DFT results

La₂CuCdAs₂O₂ (P4̄m2, #115); DFT (r2SCAN); interband imaginary permittivity ε″ at 0.5 eV: 14; interband imaginary permittivity ε″ at 0.75 eV: 9.5; interband imaginary permittivity ε″ at 1 eV: 4.4; interband imaginary permittivity ε″ at 1.25 eV: 1.3; interband imaginary permittivity ε″ at 1.5 eV: 1.1; interband imaginary permittivity ε″ at 2 eV: 1.1
SrRuIr₂Ga₄ (R3̄m, #166); DFT (r2SCAN); interband imaginary permittivity ε″ at 3 eV: 12; interband imaginary permittivity ε″ at 5 eV: 5.4
Sr₄Au₃Sn (Pmm2, #25); DFT (r2SCAN); interband imaginary permittivity ε″ at 0.5 eV: 32; interband imaginary permittivity ε″ at 0.75 eV: 32; interband imaginary permittivity ε″ at 1 eV: 26; interband imaginary permittivity ε″ at 1.25 eV: 18; interband imaginary permittivity ε″ at 1.5 eV: 14; interband imaginary permittivity ε″ at 2 eV: 9.5
CaPdSb (P6̄m2, #187); DFT (r2SCAN); interband imaginary permittivity ε″ at 3 eV: 10; interband imaginary permittivity ε″ at 5 eV: 5.9